Simulation summary

[WC] CdAu₂Ca [Fm3̄m]: mean density of states in a window of roughly ±0.4 eV centred on E_F = 0.367 states/eV per atom
[revPBE] ZnCd₃Se₃Te [P3m1], bismuth at the tellurium position, site fraction 1/4 (remark: doubtful: the moment doesn't fit the electron count, so bands are partly filled on this k-mesh): total magnetic moment per cell = 0.556 μ_B, largest local magnetic moment (spin contribution) = 0.252 μ_B
[PET-OMAD-S (machine-learned potential)] wurtzite CuCl [P63mc], (11-20) surface, 3.7 Å film: E_surf = 0.11 J/m²
[r2SCAN meta-GGA] In3PAsSb [Imm2], (100) surface, 6.5 Å film: E_vac − E_CBM = 4.44 eV
[rev-vdW-DF2] Sc₄YN₅ [C2/m], (1 0 0)-oriented surface, 9.4-Å-thick slab: E_vac − E_CBM = 3.47 eV
[GGA-PBEsol] ZnMgO₂ [C2], gallium at the zinc position (site 3 of 3), site fraction 1/9: a = 4.582 angstrom, cell length b = 13.69 angstrom, lattice parameter c = 4.572 angstrom, mean distance between the dopant and its 4 nearest neighbours = 1.892 angstrom, volume change per atom = 0.789 %
[r2SCAN meta-GGA] MnLiAs [P4/nmm], (1 0 0)-oriented surface, 7.6-Å-thick slab (remark: not the ground state; doubtful): E_vac − E_F = 3.54 eV
[DFT-LDA] Sn [Cmce]: mean density of states in a window of roughly ±0.4 eV centred on E_F = 0.568 states/eV per atom
[r2SCAN+rVV10] AlGaO₃ [Cc], (0 1 0)-oriented surface, 8.4-Å-thick slab: IP = 7.41 eV
[RPBE] ZnPbS₂ [Cm], (0 1 0)-oriented surface, 5.7-Å-thick slab (remark: doubtful: the cells may differ in a second way, such as a distortion that only some of them made, so their differences needn't come from the stated change): E_vac − E_CBM = 4.14 eV
[GGA-PBEsol] Nb₂TaHfN₄ [P3m1], oxygen at the nitrogen position (next to 3 Hf and 3 Nb), site fraction 1/16: a = 2.982 angstrom, lattice parameter c = 11.06 angstrom, mean distance between the dopant and its 6 nearest neighbours = 2.240 angstrom, volume change per atom = 0.167 %
[GGA-PBEsol] parkerite-type Bi₂Rh₃S₂: mean density of states in a window of roughly ±0.4 eV centred on E_F = 0.499 states/eV per atom